amorphous InGaZnO4 of low density (5.53 g/cm³), H atom (neighbours Ga at 1.53 Å (which has 3 O); nearest O at 2.35 and 2.49 Å) at interstitial H (charge -1; as H on metal; nearest metals Ga at 1.5 Å, Ga at 2.5 Å, Zn at 2.8 Å, Ga at 3.3 Å and Ga at 3.4 Å) by DFT-r2SCAN (remark: such values missed their lab check, which had only other elements; a learned potential made the glass; usually not the lowest form at this charge; includes a lasting rearrangement of the glass) -> C_Q (e²qQ/h) of ²H 0.084 MHz, electric field gradient asymmetry parameter 0.11